First-principles data

When Ca3WO6 [P21/c] (temperature: 300) is calculated with Boltzmann equation in r2SCAN+U, the mean lattice thermal conductivity in r2SCAN+U at 300 K is 2.61 W/(m K), the lattice thermal conductivity in its worst direction at 300 K by the Boltzmann equation in r2SCAN+U is 2.49 W/(m K), the ratio of the best direction's lattice thermal conductivity to the worst's at 300 K by the Boltzmann equation in r2SCAN+U is 1.10, the mean width of the phonons, as a share of their frequency, in r2SCAN+U at 300 K is 3.9 % and the share of the lattice thermal conductivity that is tunnelling between modes at 300 K by the Boltzmann equation in r2SCAN+U is 23.98 %.

When CuCoO2 [P63/mmc] (temperature: 300) is calculated with Boltzmann equation in r2SCAN+U, the mean lattice thermal conductivity in r2SCAN+U at 300 K is 121.5 W/(m K), the lattice thermal conductivity in its worst direction at 300 K by the Boltzmann equation in r2SCAN+U is 120.84 W/(m K), the ratio of the best direction's lattice thermal conductivity to the worst's at 300 K by the Boltzmann equation in r2SCAN+U is 1.02, the mean width of the phonons, as a share of their frequency, at 300 K by the Boltzmann equation in r2SCAN+U is 1.62 % and the share of the lattice thermal conductivity that is tunnelling between modes at 300 K by the Boltzmann equation in r2SCAN+U is 0.08 %.

When FeMg2F6 [P4_2/mnm, #136] (temperature: 300) is calculated with Boltzmann equation in r2SCAN+U (remark: without scattering by spins), the mean lattice thermal conductivity in r2SCAN+U at 300 K is 10.4 W/(m K), the lattice thermal conductivity in its worst direction at 300 K by the Boltzmann equation in r2SCAN+U is 9.94 W/(m K) and the ratio of the best direction's lattice thermal conductivity to the worst's at 300 K by the Boltzmann equation in r2SCAN+U is 1.12.

When La2NiHfO6 [P21/c] (temperature: 300) is calculated with Boltzmann equation in r2SCAN+U (remark: without scattering by spins), the mean lattice thermal conductivity in r2SCAN+U at 300 K is 3.80 W/(m K), the lattice thermal conductivity in its worst direction at 300 K by the Boltzmann equation in r2SCAN+U is 3.24 W/(m K) and the ratio of the best direction's lattice thermal conductivity to the worst's at 300 K by the Boltzmann equation in r2SCAN+U is 1.31.

When TiGe2O6 [P4_2/mnm, #136] (temperature: 300) is calculated with Boltzmann equation in r2SCAN+U, the mean lattice thermal conductivity in r2SCAN+U at 300 K is 19.6 W/(m K), the lattice thermal conductivity in its worst direction at 300 K by the Boltzmann equation in r2SCAN+U is 17.84 W/(m K), the ratio of the best direction's lattice thermal conductivity to the worst's at 300 K by the Boltzmann equation in r2SCAN+U is 1.29, the mean width of the phonons, as a share of their frequency, at 300 K by the Boltzmann equation in r2SCAN+U is 1.49 % and the share of the lattice thermal conductivity that is tunnelling between modes at 300 K by the Boltzmann equation in r2SCAN+U is 3.59 %.

We ran Boltzmann equation in r2SCAN+U on CuGa2O4 [I41/amd] (temperature: 300) (remark: without scattering by spins) and found that its mean lattice thermal conductivity in r2SCAN+U at 300 K is 3.50 W/(m K), its lattice thermal conductivity in its worst direction at 300 K by the Boltzmann equation in r2SCAN+U is 3.02 W/(m K) and its ratio of the best direction's lattice thermal conductivity to the worst's at 300 K by the Boltzmann equation in r2SCAN+U is 1.26.

When CuPdO2 [I4122] (temperature: 300) is calculated with Boltzmann equation in r2SCAN+U (remark: without scattering by spins), the mean lattice thermal conductivity in r2SCAN+U at 300 K is 59.9 W/(m K), the lattice thermal conductivity in its worst direction at 300 K by the Boltzmann equation in r2SCAN+U is 57.63 W/(m K) and the ratio of the best direction's lattice thermal conductivity to the worst's at 300 K by the Boltzmann equation in r2SCAN+U is 1.06.

We ran Boltzmann equation in r2SCAN+U on CuRb3O3 [P2_1/c, #14] (temperature: 300) and found that its mean lattice thermal conductivity in r2SCAN+U at 300 K is 0.85 W/(m K), its lattice thermal conductivity in its worst direction at 300 K by the Boltzmann equation in r2SCAN+U is 0.62 W/(m K), its ratio of the best direction's lattice thermal conductivity to the worst's at 300 K by the Boltzmann equation in r2SCAN+U is 1.63, its mean width of the phonons, as a share of their frequency, at 300 K by the Boltzmann equation in r2SCAN+U is 5.10 % and its share of the lattice thermal conductivity that is tunnelling between modes at 300 K by the Boltzmann equation in r2SCAN+U is 35.00 %.

When K3MoO4 [P21/c] (temperature: 300) is calculated with Boltzmann equation in r2SCAN+U (remark: without scattering by spins), the mean lattice thermal conductivity in r2SCAN+U at 300 K is 0.81 W/(m K), the lattice thermal conductivity in its worst direction at 300 K by the Boltzmann equation in r2SCAN+U is 0.65 W/(m K) and the ratio of the best direction's lattice thermal conductivity to the worst's at 300 K by the Boltzmann equation in r2SCAN+U is 1.47.

When AlMnAsO6 [P312, #149] (temperature: 300) is calculated with Boltzmann equation in r2SCAN+U (remark: without scattering by spins), the mean lattice thermal conductivity in r2SCAN+U at 300 K is 21.4 W/(m K), the lattice thermal conductivity in its worst direction at 300 K by the Boltzmann equation in r2SCAN+U is 16.74 W/(m K) and the ratio of the best direction's lattice thermal conductivity to the worst's at 300 K by the Boltzmann equation in r2SCAN+U is 1.42.

When delafossite InCuO2 [R-3m, #166] (temperature: 300) is calculated with Boltzmann equation in r2SCAN+U, the mean lattice thermal conductivity in r2SCAN+U at 300 K is 30.3 W/(m K), the lattice thermal conductivity in its worst direction at 300 K by the Boltzmann equation in r2SCAN+U is 26.44 W/(m K), the ratio of the best direction's lattice thermal conductivity to the worst's at 300 K by the Boltzmann equation in r2SCAN+U is 1.44, the mean width of the phonons, as a share of their frequency, at 300 K by the Boltzmann equation in r2SCAN+U is 1.12 % and the share of the lattice thermal conductivity that is tunnelling between modes at 300 K by the Boltzmann equation in r2SCAN+U is 0.36 %.

When CuTmO2 [R-3m, #166] (temperature: 300) is calculated with Boltzmann equation in r2SCAN+U, the mean lattice thermal conductivity in r2SCAN+U at 300 K is 23.4 W/(m K), the lattice thermal conductivity in its worst direction at 300 K by the Boltzmann equation in r2SCAN+U is 21.86 W/(m K), the ratio of the best direction's lattice thermal conductivity to the worst's at 300 K by the Boltzmann equation in r2SCAN+U is 1.21, the mean width of the phonons, as a share of their frequency, at 300 K by the Boltzmann equation in r2SCAN+U is 1.31 % and the share of the lattice thermal conductivity that is tunnelling between modes at 300 K by the Boltzmann equation in r2SCAN+U is 0.40 %.

We ran Boltzmann equation in r2SCAN+U on Ni3B7O13I [R3c, #161] (temperature: 300) (remark: without scattering by spins) and found that its mean lattice thermal conductivity in r2SCAN+U at 300 K is 7.22 W/(m K), its lattice thermal conductivity in its worst direction at 300 K by the Boltzmann equation in r2SCAN+U is 6.89 W/(m K) and its ratio of the best direction's lattice thermal conductivity to the worst's at 300 K by the Boltzmann equation in r2SCAN+U is 1.15.

When Pt2MgCuO6 [Cmmm, #65] (temperature: 300) is calculated with Boltzmann equation in r2SCAN+U (remark: without scattering by spins), the mean lattice thermal conductivity in r2SCAN+U at 300 K is 26.7 W/(m K), the lattice thermal conductivity in its worst direction at 300 K by the Boltzmann equation in r2SCAN+U is 17.19 W/(m K) and the ratio of the best direction's lattice thermal conductivity to the worst's at 300 K by the Boltzmann equation in r2SCAN+U is 2.30.

We ran Boltzmann equation in r2SCAN+U on PtCuO2 [Pmna, #53] (temperature: 300) (remark: without scattering by spins) and found that its mean lattice thermal conductivity in r2SCAN+U at 300 K is 51.3 W/(m K), its lattice thermal conductivity in its worst direction at 300 K by the Boltzmann equation in r2SCAN+U is 41.65 W/(m K) and its ratio of the best direction's lattice thermal conductivity to the worst's at 300 K by the Boltzmann equation in r2SCAN+U is 1.36.

We ran Boltzmann equation in r2SCAN+U on NiMg3Si2O8 [R-3m, #166] (temperature: 300) (remark: without scattering by spins) and found that its mean lattice thermal conductivity in r2SCAN+U at 300 K is 25.4 W/(m K), its lattice thermal conductivity in its worst direction at 300 K by the Boltzmann equation in r2SCAN+U is 25.34 W/(m K) and its ratio of the best direction's lattice thermal conductivity to the worst's at 300 K by the Boltzmann equation in r2SCAN+U is 1.00.

We ran Boltzmann equation in r2SCAN+U on Pt2NiCdO6 [Cmmm, #65] (temperature: 300) and found that its mean lattice thermal conductivity in r2SCAN+U at 300 K is 41.6 W/(m K), its lattice thermal conductivity in its worst direction at 300 K by the Boltzmann equation in r2SCAN+U is 32.37 W/(m K), its ratio of the best direction's lattice thermal conductivity to the worst's at 300 K by the Boltzmann equation in r2SCAN+U is 1.76, its mean width of the phonons, as a share of their frequency, at 300 K by the Boltzmann equation in r2SCAN+U is 0.50 % and its share of the lattice thermal conductivity that is tunnelling between modes at 300 K by the Boltzmann equation in r2SCAN+U is 0.36 %.

When MoO3 [R3c, #161] (temperature: 300) is calculated with Boltzmann equation in r2SCAN+U, the mean lattice thermal conductivity in r2SCAN+U at 300 K is 5.64 W/(m K), the lattice thermal conductivity in its worst direction at 300 K by the Boltzmann equation in r2SCAN+U is 5.64 W/(m K), the ratio of the best direction's lattice thermal conductivity to the worst's at 300 K by the Boltzmann equation in r2SCAN+U is 1.00, the mean width of the phonons, as a share of their frequency, at 300 K by the Boltzmann equation in r2SCAN+U is 2.12 % and the share of the lattice thermal conductivity that is tunnelling between modes at 300 K by the Boltzmann equation in r2SCAN+U is 5.08 %.

When VNi4O5 [I4/m, #87] (temperature: 300) is calculated with Boltzmann equation in r2SCAN+U (remark: without scattering by spins), the mean lattice thermal conductivity in r2SCAN+U at 300 K is 21.3 W/(m K), the lattice thermal conductivity in its worst direction at 300 K by the Boltzmann equation in r2SCAN+U is 21.22 W/(m K) and the ratio of the best direction's lattice thermal conductivity to the worst's at 300 K by the Boltzmann equation in r2SCAN+U is 1.01.

When NiCr2O7 [Cmcm] (temperature: 300) is calculated with Boltzmann equation in r2SCAN+U (remark: without scattering by spins), the mean lattice thermal conductivity in r2SCAN+U at 300 K is 1.42 W/(m K), the lattice thermal conductivity in its worst direction at 300 K by the Boltzmann equation in r2SCAN+U is 1.13 W/(m K) and the ratio of the best direction's lattice thermal conductivity to the worst's at 300 K by the Boltzmann equation in r2SCAN+U is 1.73.

We ran Boltzmann equation in r2SCAN+U on Ti5V2O13 [P-1] (temperature: 300) (remark: without scattering by spins) and found that its mean lattice thermal conductivity in r2SCAN+U at 300 K is 5.26 W/(m K), its lattice thermal conductivity in its worst direction at 300 K by the Boltzmann equation in r2SCAN+U is 4.47 W/(m K) and its ratio of the best direction's lattice thermal conductivity to the worst's at 300 K by the Boltzmann equation in r2SCAN+U is 1.34.

When HfMnLa2O6 [P2_1/c, #14] (temperature: 300) is calculated with Boltzmann equation in r2SCAN+U (remark: without scattering by spins), the mean lattice thermal conductivity in r2SCAN+U at 300 K is 2.89 W/(m K), the lattice thermal conductivity in its worst direction at 300 K by the Boltzmann equation in r2SCAN+U is 2.70 W/(m K) and the ratio of the best direction's lattice thermal conductivity to the worst's at 300 K by the Boltzmann equation in r2SCAN+U is 1.18.

When WBO3 [R-3c, #167] (temperature: 300) is calculated with Boltzmann equation in r2SCAN+U (remark: without scattering by spins), the mean lattice thermal conductivity in r2SCAN+U at 300 K is 35.3 W/(m K), the lattice thermal conductivity in its worst direction at 300 K by the Boltzmann equation in r2SCAN+U is 33.58 W/(m K) and the ratio of the best direction's lattice thermal conductivity to the worst's at 300 K by the Boltzmann equation in r2SCAN+U is 1.08.

When Cu2Ta4O11 [C2/c] (temperature: 300) is calculated with Boltzmann equation in r2SCAN+U, the mean lattice thermal conductivity in r2SCAN+U at 300 K is 2.11 W/(m K), the lattice thermal conductivity in its worst direction at 300 K by the Boltzmann equation in r2SCAN+U is 1.55 W/(m K), the ratio of the best direction's lattice thermal conductivity to the worst's at 300 K by the Boltzmann equation in r2SCAN+U is 1.89, the mean width of the phonons, as a share of their frequency, in r2SCAN+U at 300 K is 3.6 % and the share of the lattice thermal conductivity that is tunnelling between modes at 300 K by the Boltzmann equation in r2SCAN+U is 31.61 %.